Simulation summary

[DFT-r2SCAN] Ag7Zn4Al [C2/m]: states at the Fermi level = 0.24 per eV per atom
[DFT-r2SCAN] tetragonal TaMoIr2 [I4/mmm, tetragonal]: states at the Fermi level = 0.69 per eV per atom
[DFT-r2SCAN] hexagonal KAu4In6 [P-6m2, hexagonal]: states at the Fermi level = 0.31 per eV per atom
[DFT-r2SCAN] Sr3LaMg8 [R3m]: states at the Fermi level = 0.77 per eV per atom
[DFT-r2SCAN] tetragonal Mg5Ga4Sn [P4/mmm, tetragonal]: states at the Fermi level = 0.34 per eV per atom
[DFT-r2SCAN] Ca2In3Sn3 [Pmmm]: states at the Fermi level = 0.48 per eV per atom
[DFT-r2SCAN] orthorhombic HfNb3Ru4 [Pmmm, orthorhombic]: states at the Fermi level = 0.98 per eV per atom
[r²SCAN+U] rhombohedral Ba4Mn3ScO12 [R-3m, rhombohedral]: states at the Fermi level = 0.45 per eV per atom
[DFT-r2SCAN] monoclinic Ti4Pd3Al2 [C2/m, monoclinic]: states at the Fermi level = 0.60 per eV per atom
[DFT-r2SCAN] orthorhombic ZrFeZn2 [Cmcm, orthorhombic]: states at the Fermi level = 0.67 per eV per atom
[DFT-r2SCAN] orthorhombic LaRhZn2 [Cmcm, orthorhombic]: states at the Fermi level = 0.47 per eV per atom
[DFT-r2SCAN] rhombohedral In6Sn [R-3, rhombohedral]: states at the Fermi level = 0.43 per eV per atom
[DFT-r2SCAN] monoclinic HfZr5P6 [C2/m, monoclinic]: states at the Fermi level = 0.44 per eV per atom
[r²SCAN+rVV10] rhombohedral Pd3AuBi8 [R-3, rhombohedral]: states at the Fermi level = 0.39 per eV per atom
[DFT-r2SCAN] trigonal RhPdPt [P3m1, trigonal]: states at the Fermi level = 1.37 per eV per atom
[DFT-r2SCAN] orthorhombic Nb3W2Mo [Imma, orthorhombic]: states at the Fermi level = 0.56 per eV per atom